Relaxed structures from a DFT study of Fe on Ga's site in Ga3AlAs4 (P-43m)

They can include metastable forms and reference structures, such as a clean host or a free molecule. Learned potentials proposed many of the starting structures, and made any amorphous part.

A periodic cell (Al6As24FeGa17, net moment 5 μB), relaxed in HSE06:
48
Lattice="-5.6712 -5.6712 5.6712 -5.6712 5.6712 5.6712 -5.6712 0 -11.3425" pbc="T T T"
Ga -8.505 -0.006 -8.504
As -9.928 -1.419 -7.081
As -7.083 1.421 -7.095
As -9.924 4.254 -7.087
Al -11.336 -5.668 -5.669
Ga -8.502 -2.841 -5.675
Al -5.673 0.003 -5.672
Ga -8.509 2.83 -5.668
As -7.087 -1.418 -4.255
As -9.927 1.414 -4.252
As -4.251 1.415 -4.256
As -9.93 -4.246 -4.243
As -12.754 -1.421 -4.249
Fe -11.342 -2.833 -2.832
Ga -5.67 -2.835 -2.833
Ga -8.501 0.002 -2.837
Ga -2.833 -0.001 -2.837
Ga -11.34 2.838 -2.836
As -9.927 -1.419 -1.419
As -4.251 -1.417 -1.413
As -12.753 1.415 -1.418
As -7.081 1.417 -1.417
As -9.925 4.257 -1.414
Ga -8.503 -2.834 0.002
Al -11.337 0.002 0
Al -5.667 0.001 0.001
Ga -8.505 2.833 -0.002
As -12.753 -1.419 1.411
As -7.083 -1.415 1.418
As -1.413 -1.414 1.414
As -9.923 1.418 1.42
As -4.248 1.415 1.416
As -7.086 4.253 1.414
Ga -11.338 -2.836 2.832
Ga -5.671 -2.836 2.839
Ga -14.176 -0.005 2.832
Ga -8.504 0 2.836
Ga -5.666 2.836 2.833
As -7.087 -4.257 4.256
As -9.927 -1.413 4.253
As -12.759 1.415 4.254
As -7.085 1.418 4.252
Ga -8.506 -2.834 5.667
Al -11.344 0.002 5.671
Al -5.673 0.001 5.674
Ga -8.504 2.833 5.672
As -9.928 1.417 7.088
Ga -8.508 0.003 8.507

A periodic cell (Al6As24FeGa17, charge -1, net moment 4 μB), relaxed in HSE06:
48
Lattice="-5.6712 -5.6712 5.6712 -5.6712 5.6712 5.6712 -5.6712 0 -11.3425" pbc="T T T"
As -7.085 -1.408 -9.926
Ga -8.503 -0.01 -8.468
As -9.935 -1.426 -7.065
As -7.09 1.41 -7.088
Ga -8.505 -2.871 -5.667
Al -5.699 -0.001 -5.674
Ga -8.505 2.799 -5.677
As -9.92 -4.259 -4.252
As -7.096 -1.422 -4.247
As -9.934 1.409 -4.247
Fe -11.34 -2.834 -2.833
Ga -5.681 -2.833 -2.828
Ga -8.507 0.001 -2.812
Ga -2.834 0.003 -2.836
Ga -11.341 2.835 -2.835
As -7.1 -4.259 -1.419
As -15.585 -1.421 -1.423
As -9.913 -1.413 -1.417
As -4.255 -1.414 -1.411
As -12.747 1.409 -1.423
As -7.069 1.429 -1.418
As -9.924 4.264 -1.416
Ga -8.508 -2.807 -0.006
Al -16.983 0.001 0.005
Al -11.314 -0.005 -0.012
Al -5.665 0.01 0.01
Ga -8.508 2.838 -0.006
As -9.918 -4.261 1.403
As -12.746 -1.427 1.394
As -7.076 -1.414 1.428
As -9.925 1.428 1.425
As -4.236 1.412 1.419
As -7.083 4.257 1.412
Ga -11.334 -2.834 2.815
Ga -14.177 -0.009 2.796
Ga -8.504 0.006 2.836
Ga -5.656 2.838 2.828
Ga -5.676 -2.835 2.856
As -9.933 -1.413 4.243
As -7.082 1.428 4.246
As -7.092 -4.262 4.268
Ga -8.501 -2.807 5.675
Al -11.346 0.009 5.663
Al -5.696 -0.006 5.685
Ga -8.501 2.838 5.676
As -7.095 -1.415 7.09
As -9.94 1.429 7.089
Ga -8.502 0.001 8.481

A periodic cell (Al6As24FeGa17, charge -2, net moment 3 μB), relaxed in HSE06:
48
Lattice="-5.6712 -5.6712 5.6712 -5.6712 5.6712 5.6712 -5.6712 0 -11.3425" pbc="T T T"
As -7.081 -1.404 -9.925
Ga -8.485 0.004 -8.442
As -9.929 -1.427 -7.063
As -7.047 1.431 -7.111
Al -5.722 -0.001 -5.677
Ga -8.484 2.775 -5.696
Ga -8.524 -2.898 -5.648
As -9.964 -4.239 -4.23
As -12.72 -1.441 -4.232
As -7.101 -1.431 -4.242
As -9.925 1.409 -4.246
Fe -11.341 -2.838 -2.836
Ga -5.692 -2.832 -2.814
Ga -8.531 -0.025 -2.79
Ga -2.836 0.011 -2.834
Ga -11.339 2.828 -2.836
As -7.112 -4.265 -1.413
As -15.579 -1.431 -1.431
As -9.963 -1.44 -1.44
As -4.258 -1.406 -1.401
As -12.753 1.41 -1.426
As -7.076 1.432 -1.424
As -9.926 4.268 -1.417
Ga -8.529 -2.782 -0.025
Al -16.958 -0.001 0.006
Al -11.308 -0.013 -0.022
Al -5.673 0.02 0.016
Ga -8.514 2.84 -0.007
As -9.915 -4.263 1.395
As -12.75 -1.429 1.394
As -7.082 -1.415 1.433
As -9.941 1.434 1.429
As -4.224 1.409 1.414
As -7.083 4.266 1.405
Ga -11.333 -2.834 2.808
Ga -14.196 0.005 2.77
Ga -8.504 0.02 2.835
Ga -5.648 2.839 2.814
Ga -5.675 -2.832 2.864
As -9.928 -1.412 4.238
As -7.069 1.435 4.244
As -7.093 -4.264 4.275
Ga -8.481 -2.781 5.692
Al -11.337 0.018 5.659
Al -5.703 -0.014 5.695
Ga -8.495 2.841 5.679
As -9.934 1.433 7.096
Ga -8.477 -0.023 8.46

A periodic cell (Al6As24FeGa17, charge +3, net moment 2 μB), relaxed in HSE06:
48
Lattice="-5.6712 -5.6712 5.6712 -5.6712 5.6712 5.6712 -5.6712 0 -11.3425" pbc="T T T"
As -7.112 1.443 -7.09
As -9.944 4.275 -7.065
Ga -8.472 -2.786 -5.704
Al -11.313 -0.005 -5.676
Al -5.606 0.027 -5.673
Ga -8.537 2.883 -5.641
As -7.067 -1.399 -4.275
As -9.932 1.411 -4.25
As -9.911 -4.213 -4.237
Ga -8.475 0.013 -2.88
Fe -11.346 -2.835 -2.828
Ga -14.202 0.012 -2.795
Ga -2.832 -0.024 -2.837
Ga -11.341 2.845 -2.834
Ga -5.673 2.827 -2.818
As -9.912 -1.454 -1.423
As -4.245 -1.418 -1.417
As -12.752 1.414 -1.418
As -7.096 1.409 -1.412
As -9.922 4.251 -1.413
Ga -8.464 -2.889 0.029
Al -11.373 -0.005 0.008
Al -5.673 -0.018 -0.013
Al -0.06 0.03 0.003
Ga -8.498 2.824 0.007
As -9.914 -4.236 1.443
As -12.765 -1.409 1.434
As -7.085 -1.408 1.414
As -9.909 1.398 1.405
As -4.285 1.427 1.416
As -7.086 4.251 1.421
Ga -5.66 -2.845 2.812
Ga -8.504 -0.018 2.834
Ga -2.843 0.003 2.772
Ga -11.316 2.832 2.818
Ga -14.166 0.005 2.898
Ga -5.691 2.833 2.851
As -7.092 -4.233 4.23
As -4.25 -1.409 4.244
As -9.925 -1.407 4.252
As -12.721 1.427 4.253
As -7.094 1.397 4.264
Ga -8.544 -2.885 5.638
Al -11.338 -0.019 5.683
Ga -8.508 2.82 5.66
As -7.1 -1.457 7.1
As -9.913 1.407 7.079
As -7.088 4.25 7.084

A periodic cell (Al6As24FeGa17, charge +2, net moment 3 μB), relaxed in HSE06:
48
Lattice="-5.6712 -5.6712 5.6712 -5.6712 5.6712 5.6712 -5.6712 0 -11.3425" pbc="T T T"
As -7.08 -1.402 -9.924
As -9.908 -1.41 -7.098
As -7.112 1.489 -7.078
As -9.945 4.269 -7.061
Ga -8.464 -2.822 -5.716
Al -11.307 -0.02 -5.668
Al -5.622 0.032 -5.682
Ga -8.546 2.866 -5.629
As -7.073 -1.401 -4.29
As -9.91 -4.182 -4.247
As -12.772 -1.451 -4.236
As -9.939 1.413 -4.24
Ga -8.491 -0.012 -2.879
Fe -11.338 -2.857 -2.836
Ga -14.195 -0.006 -2.8
Ga -2.828 -0.022 -2.837
Ga -11.34 2.849 -2.834
Ga -5.679 2.823 -2.825
As -9.931 -1.445 -1.411
As -4.249 -1.423 -1.418
As -12.744 1.416 -1.433
As -7.109 1.402 -1.418
As -9.92 4.268 -1.424
Ga -8.469 -2.886 0.022
Al -11.377 -0.011 0.004
Al -5.677 -0.015 -0.014
Ga -8.508 2.83 0
As -9.914 -4.245 1.438
As -12.767 -1.412 1.436
As -7.089 -1.409 1.415
As -9.921 1.4 1.404
As -4.287 1.416 1.413
As -7.081 4.242 1.419
Ga -5.658 -2.84 2.82
Ga -8.51 -0.01 2.836
Ga -2.834 0.018 2.794
Ga -11.327 2.841 2.817
Ga -14.167 0.016 2.862
Ga -5.679 2.832 2.856
As -7.085 -4.243 4.238
As -9.927 -1.414 4.258
As -12.726 1.421 4.251
As -7.088 1.392 4.273
Ga -8.538 -2.888 5.644
Al -5.696 -5.64 5.678
Al -11.336 -0.009 5.684
Ga -8.5 2.831 5.669
As -9.905 1.41 7.089

A periodic cell (Al6As24FeGa17, charge +1, net moment 4 μB), relaxed in DD-RSH-CAM:
48
Lattice="-5.6712 -5.6712 5.6712 -5.6712 5.6712 5.6712 -5.6712 0 -11.3425" pbc="T T T"
Ga -8.502 -0.014 -8.503
As -7.086 1.412 -7.077
Ga -8.502 -2.84 -5.675
Al -11.333 0.009 -5.678
Al -5.667 -0.006 -5.667
Ga -8.506 2.832 -5.666
As -9.925 -4.254 -4.257
As -7.081 -1.415 -4.26
As -9.923 1.423 -4.257
As -4.255 1.411 -4.252
Ga -8.497 0 -2.85
Fe -11.347 -2.838 -2.836
Ga -5.67 -2.836 -2.83
Ga -14.184 0.002 -2.826
Ga -2.832 -0.012 -2.834
Ga -11.339 2.832 -2.836
As -9.92 -1.385 -1.399
As -4.261 -1.406 -1.411
As -12.756 1.426 -1.415
As -7.081 1.42 -1.416
As -9.926 4.259 -1.41
Ga -8.503 -2.86 0.002
Al -11.353 0.008 0.007
Al -5.671 -0.002 0.002
Ga -8.504 2.827 0
As -12.748 -1.418 1.417
As -7.09 -1.406 1.414
As -9.933 1.424 1.416
As -4.257 1.413 1.42
As -7.077 4.263 1.411
Ga -11.332 -2.841 2.838
Ga -5.668 -2.842 2.834
Ga -14.178 -0.017 2.83
Ga -8.506 0.005 2.833
Ga -5.669 2.833 2.832
As -7.077 -4.258 4.253
As -9.919 -1.404 4.259
As -4.262 -1.415 4.258
As -12.755 1.411 4.251
As -7.079 1.421 4.254
As -4.258 4.257 4.259
Ga -8.507 -2.857 5.665
Al -11.34 -0.002 5.669
Ga -8.506 2.829 5.667
Al -5.671 5.664 5.672
As -7.088 -1.384 7.075
As -9.927 1.418 7.084
As -7.083 4.258 7.084

A periodic cell (Al6As24FeGa17, net moment 5 μB), relaxed in DD-RSH-CAM:
48
Lattice="-5.6712 -5.6712 5.6712 -5.6712 5.6712 5.6712 -5.6712 0 -11.3425" pbc="T T T"
As -9.933 -1.417 -7.079
As -7.091 1.405 -7.078
Ga -8.498 -2.84 -5.68
Al -5.672 -0.004 -5.666
Ga -8.512 2.831 -5.664
As -9.92 -4.264 -4.261
As -7.085 -1.419 -4.254
As -9.931 1.411 -4.253
As -4.253 1.411 -4.258
Fe -11.341 -2.832 -2.833
Ga -5.67 -2.835 -2.831
Ga -8.497 0.006 -2.835
Ga -2.833 -0.002 -2.837
Ga -11.34 2.84 -2.836
As -9.918 -1.402 -1.402
As -4.253 -1.414 -1.411
As -12.749 1.412 -1.417
As -7.076 1.416 -1.412
As -9.927 4.259 -1.41
Ga -8.498 -2.835 0.006
Al -11.336 0.008 0.007
Al -5.666 0.001 0.001
Ga -8.504 2.833 -0.002
As -12.749 -1.417 1.409
As -7.078 -1.411 1.417
As -9.923 1.419 1.421
As -4.251 1.412 1.413
As -7.083 4.256 1.412
Ga -11.337 -2.836 2.832
Ga -5.672 -2.837 2.84
Ga -14.171 -0.01 2.834
Ga -8.504 -0.001 2.836
Ga -2.838 -0.01 2.837
Ga -5.667 2.836 2.831
As -7.085 -4.261 4.258
As -9.932 -1.409 4.255
As -12.757 1.412 4.258
As -7.084 1.419 4.251
As -4.254 4.254 4.254
Ga -8.511 -2.834 5.662
Al -11.344 0.001 5.671
Al -5.674 0.007 5.667
Ga -8.505 2.833 5.671
As -7.092 -1.404 7.076
As -9.933 1.417 7.083
As -7.083 4.259 7.081
Ga -8.512 0.007 8.506
Al -11.337 -0.003 11.338

A periodic cell (Al6As24FeGa17, charge -1, net moment 4 μB), relaxed in DD-RSH-CAM:
48
Lattice="-5.6712 -5.6712 5.6712 -5.6712 5.6712 5.6712 -5.6712 0 -11.3425" pbc="T T T"
Ga -8.51 -0.018 -8.469
As -9.942 -1.427 -7.061
As -7.103 1.383 -7.066
Ga -8.502 -2.872 -5.671
Al -5.698 -0.011 -5.665
Ga -8.508 2.798 -5.673
As -9.906 -4.285 -4.274
As -4.247 1.405 -4.271
As -7.096 -1.425 -4.244
As -9.939 1.407 -4.248
Fe -11.34 -2.832 -2.834
Ga -5.682 -2.834 -2.823
Ga -8.501 0.009 -2.811
Ga -2.834 0.001 -2.836
Ga -11.341 2.837 -2.835
As -15.584 -1.423 -1.426
As -9.898 -1.387 -1.393
As -4.257 -1.411 -1.408
As -12.742 1.405 -1.422
As -7.061 1.431 -1.412
As -9.925 4.266 -1.412
Ga -8.502 -2.808 0.001
Al -16.983 -0.01 -0.004
Al -11.311 0.005 -0.002
Al -5.664 0.01 0.009
Ga -8.507 2.839 -0.005
As -12.739 -1.427 1.389
As -7.07 -1.409 1.428
As -1.412 -1.407 1.412
As -9.925 1.432 1.429
As -4.237 1.408 1.415
As -7.081 4.26 1.409
Ga -11.331 -2.835 2.814
Ga -14.17 -0.017 2.797
Ga -8.504 0.006 2.836
Ga -5.655 2.838 2.823
Ga -5.679 -2.836 2.857
As -9.939 -1.408 4.244
As -7.083 1.432 4.242
As -7.091 -4.267 4.271
As -12.771 1.408 4.257
Ga -8.507 -2.807 5.668
Al -11.347 0.009 5.664
Al -5.699 0.005 5.675
Ga -8.503 2.838 5.675
As -7.111 -1.389 7.066
As -9.948 1.431 7.083
Ga -8.509 0.009 8.48

A periodic cell (Al6As24FeGa17, charge -2, net moment 3 μB), relaxed in DD-RSH-CAM:
48
Lattice="-5.6712 -5.6712 5.6712 -5.6712 5.6712 5.6712 -5.6712 0 -11.3425" pbc="T T T"
As -7.075 -1.401 -9.922
Ga -8.509 -0.004 -8.472
As -9.93 -1.431 -7.06
As -7.098 1.389 -7.061
Ga -8.496 -2.891 -5.669
Al -5.695 -0.006 -5.661
Ga -8.515 2.778 -5.674
As -9.915 -4.277 -4.276
As -4.249 1.404 -4.267
As -7.087 -1.432 -4.245
As -9.942 1.399 -4.243
Fe -11.342 -2.831 -2.832
Ga -5.685 -2.833 -2.811
Ga -8.499 0 -2.806
Ga -2.834 -0.009 -2.836
Ga -11.342 2.818 -2.834
As -7.103 -4.267 -1.402
As -9.903 -1.394 -1.384
As -4.257 -1.403 -1.402
As -12.742 1.397 -1.423
As -7.062 1.434 -1.418
As -9.934 4.27 -1.421
Ga -8.505 -2.8 0.007
Al -16.986 -0.004 -0.007
Al -11.309 0.007 0.007
Al -5.67 0.002 0.008
Ga -8.515 2.849 -0.013
As -12.752 -1.429 1.384
As -7.069 -1.405 1.435
As -9.928 1.435 1.431
As -4.235 1.404 1.402
As -7.084 4.265 1.406
Ga -11.337 -2.824 2.806
Ga -14.171 -0.002 2.798
Ga -8.506 -0.001 2.838
Ga -5.649 2.842 2.812
Ga -5.673 -2.826 2.862
As -9.946 -1.406 4.242
As -7.078 1.437 4.237
As -4.247 4.242 4.248
As -7.088 -4.268 4.267
Ga -8.503 -2.8 5.663
Al -11.343 0.002 5.668
Al -5.697 0.008 5.663
Ga -8.493 2.851 5.68
As -7.101 -1.394 7.053
As -9.944 1.434 7.087
Ga -8.508 -0.001 8.474

A periodic cell (Al6As24FeGa17, charge +3, net moment 2 μB), relaxed in DD-RSH-CAM:
48
Lattice="-5.6712 -5.6712 5.6712 -5.6712 5.6712 5.6712 -5.6712 0 -11.3425" pbc="T T T"
As -7.121 1.412 -7.057
Ga -8.472 -2.804 -5.701
Al -11.331 -0.004 -5.68
Al -5.619 0.018 -5.661
Ga -8.539 2.866 -5.643
As -9.897 -4.247 -4.27
As -7.066 -1.407 -4.266
As -9.943 1.403 -4.248
Ga -8.483 0.004 -2.864
Fe -11.345 -2.837 -2.832
Ga -14.197 0.005 -2.813
Ga -2.83 -0.02 -2.837
Ga -11.34 2.845 -2.833
Ga -5.673 2.825 -2.821
As -9.902 -1.429 -1.391
As -4.246 -1.405 -1.408
As -12.744 1.405 -1.42
As -7.09 1.41 -1.411
As -9.926 4.259 -1.411
Ga -8.467 -2.873 0.029
Al -11.359 -0.003 0.014
Al -5.672 -0.013 -0.008
Al -0.042 0.021 -0.008
Ga -8.5 2.825 0.004
As -9.917 -4.238 1.437
As -12.76 -1.413 1.427
As -7.078 -1.4 1.415
As -9.914 1.408 1.41
As -4.28 1.427 1.411
As -7.084 4.263 1.412
Ga -5.661 -2.843 2.813
Ga -8.505 -0.019 2.833
Ga -2.843 0.003 2.783
Ga -11.315 2.832 2.833
Ga -5.693 2.831 2.839
Ga -14.165 0.005 2.883
As -7.086 -4.234 4.237
As -9.934 -1.402 4.251
As -4.254 -1.41 4.253
As -12.727 1.428 4.257
As -7.09 1.406 4.259
As -4.272 4.266 4.267
Ga -8.541 -2.87 5.637
Al -11.339 -0.013 5.677
Ga -8.506 2.82 5.664
As -7.113 -1.433 7.07
As -9.921 1.41 7.078
As -7.081 4.259 7.082

A periodic cell (Al6As24FeGa17, charge +2, net moment 3 μB), relaxed in DD-RSH-CAM:
48
Lattice="-5.6712 -5.6712 5.6712 -5.6712 5.6712 5.6712 -5.6712 0 -11.3425" pbc="T T T"
As -7.072 -1.399 -9.937
As -9.928 -1.41 -7.08
As -7.127 1.429 -7.049
Al -11.333 -5.657 -5.675
Ga -8.473 -2.833 -5.703
Al -11.336 -0.005 -5.676
Al -5.637 0.009 -5.672
Ga -8.535 2.866 -5.643
As -9.909 -4.226 -4.257
As -7.079 -1.411 -4.265
As -9.948 1.413 -4.247
As -4.246 1.411 -4.241
Ga -8.496 -0.004 -2.865
Fe -11.338 -2.837 -2.837
Ga -2.823 -0.018 -2.834
Ga -5.672 2.817 -2.835
Ga -11.341 2.852 -2.833
As -9.913 -1.409 -1.374
As -4.247 -1.411 -1.412
As -12.739 1.414 -1.426
As -7.088 1.402 -1.412
As -9.92 4.271 -1.416
Ga -8.48 -2.871 0.023
Al -11.351 0.004 0.012
Al -5.668 -0.015 -0.006
Ga -8.504 2.826 -0.006
As -12.748 -1.412 1.427
As -7.082 -1.403 1.417
As -9.92 1.418 1.416
As -4.273 1.414 1.408
As -7.083 4.252 1.412
Ga -5.667 -2.84 2.824
Ga -14.164 0.003 2.842
Ga -8.513 -0.015 2.836
Ga -2.833 0 2.8
Ga -11.324 2.837 2.838
Ga -5.678 2.827 2.836
As -7.073 -4.255 4.252
As -9.938 -1.411 4.259
As -12.744 1.423 4.254
As -7.094 1.41 4.257
As -4.269 4.259 4.254
Ga -8.524 -2.873 5.642
Al -11.346 -0.005 5.675
Ga -8.503 2.828 5.675
As -7.127 -1.415 7.075
As -9.93 1.416 7.084
Ga -8.519 0.005 8.52
